Simulation summary

| Formula | Space group | System | Theory | Result |
|---|---|---|---|---|
| 3C-SiC | - | +3% equibiaxial strain in (111) | LAK | total energy per atom referenced to zero strain 32.69 meV/atom; average in-plane normal stress (+ tensile, − compressive) 16.08 GPa |
| SrO2 | Cmcm | -2% uniaxial strain along [100] | DFT-r2SCAN | total energy per atom referenced to zero strain 0.229 meV/atom; tension-positive uniaxial stress -0.207 GPa |
| Ga2Al5P4Sb3 | R3m | +3% biaxial strain in the (11-20) plane | DFT-r2SCAN | total energy per atom referenced to zero strain 19.67 meV/atom; average in-plane normal stress (+ tensile, − compressive) 4.168 GPa |
| ordered ZrS0.5SeTe0.5 | Pm, monoclinic | +0.8% [001] uniaxial strain | r2SCAN+D3(BJ) | total energy per atom referenced to zero strain 0.530 meV/atom; tension-positive uniaxial stress 0.805 GPa |
| GaB4As3PSb | P1, triclinic | uniaxial ε_[100] = -2.4%, ε_⊥ = 0 | DFT-PBEsol | total energy per atom referenced to zero strain 6.261 meV/atom; tension-positive uniaxial stress -5.468 GPa |
| MgCdZn2O4 | Cmmm | +0.75% shear strain between [010] and [001] | DFT-PBEsol | total energy per atom referenced to zero strain 0.044 meV/atom; σ_shear 0.164 GPa |
| AlSrNaH6 | F-43m, cubic | strained +3% in shear between [001] and [110] | OFR2 | total energy per atom referenced to zero strain 0.833 meV/atom; σ_shear 0.829 GPa |
| K3VO4 | I-42m | -2% biaxial strain in the (001) plane | DFT-PBEsol | total energy per atom referenced to zero strain 1.886 meV/atom; average in-plane normal stress (+ tensile, − compressive) -0.801 GPa |